{"formula": "W2Ba4K2O11", "sg": "P1", "xc": "r2SCAN", "formation energy [eV/atom]": -2.71}
{"formula": "YC7I2", "sg": "C2/m", "xc": "r2SCAN+rVV10", "volume [Å³/atom]": 17.4}
{"formula": "CdAg", "sg": "I4/mcm", "xc": "r2SCAN", "magnetic moment [μB/atom]": 0.00}
{"formula": "Cs2PoF6", "sg": "P-3m1", "xc": "HSE06", "formation energy [eV/atom]": -2.59}
{"formula": "ZrHfO2S2", "sg": "R-3m", "xc": "HSE06", "theoretical least direct gap [eV]": 2.50}
{"formula": "PbAgSm", "sg": "P6_3mc", "xc": "PBE", "formation energy [eV/atom]": -0.45}
{"formula": "GeAsH", "sg": "P3m1", "xc": "r2SCAN+rVV10", "volume [Å³/atom]": 20.2}
{"formula": "Co2Ba2O5", "sg": "C2/c", "xc": "r2SCAN+U", "theoretical least direct gap [eV]": 2.02}